Simulation summary

rhombohedral Al4HfZrC5 [R3m, No. 160], neutral point defect v_Al (site 4 of 4), supercell of 33 atoms by PBE -> mean outward shift of the defect site's first shell of neighbours 0.141 Å, largest shift of a host atom 0.147 Å